First-principles data

Task: estimate the r²SCAN molecular dynamics result for a recoiling W atom in WS<sub>2</sub> (2H polytype, bonded to 6 S, 150-atom cell at 0 K, at r2SCAN+rVV10's lattice, kicked along [0.69 0.31 -1 -0.51], 31° from pointing at a bonded neighbour, on a line that passes 1.2 Å from the S atom 2.1 Å ahead).
Answer: maximum kinetic energy of any atom other than the PKA at a recoil energy of 6.91 eV 1.1 eV, maximum kinetic energy of any atom other than the PKA at a recoil energy of 11.9 eV 2.3 eV, maximum kinetic energy of any atom other than the PKA at a recoil energy of 14.3 eV 2.5 eV, maximum kinetic energy of any atom other than the PKA at a recoil energy of 15.7 eV 3.8 eV and maximum kinetic energy of any atom other than the PKA at a recoil energy of 17.2 eV 3.1 eV

Task: estimate the r²SCAN molecular dynamics result for a recoiling Si atom in SiC (P6<sub>3</sub>mc) (4H polytype, on one of the polytype's inequivalent sites, bonded to 4 C, 192-atom cell at 0 K, kicked about 3° off [000-1], 68° from pointing at a bonded neighbour, on a line that passes 0.2 Å from the C atom 3.1 Å ahead).
Answer: maximum kinetic energy of any atom other than the PKA at a recoil energy of 81 eV 36.2 eV and maximum kinetic energy of any atom other than the PKA at a recoil energy of 88.7 eV 40.7 eV

Task: estimate the r²SCAN molecular dynamics result for a recoiling N atom in GaN (P63mc) (wurtzite structure, bonded to 4 Ga, 192-atom cell at 0 K, kicked about 3° off [10-10], 59° from pointing at a bonded neighbour, on a line that passes 0.5 Å from the Ga atom 3.7 Å ahead).
Answer: maximum kinetic energy of any atom other than the PKA at a recoil energy of 11.9 eV 1.8 eV, maximum kinetic energy of any atom other than the PKA at a recoil energy of 14.3 eV 2.0 eV, maximum kinetic energy of any atom other than the PKA at a recoil energy of 17.2 eV 2.2 eV, maximum kinetic energy of any atom other than the PKA at a recoil energy of 18.8 eV 4.6 eV and maximum kinetic energy of any atom other than the PKA at a recoil energy of 20.6 eV 2.4 eV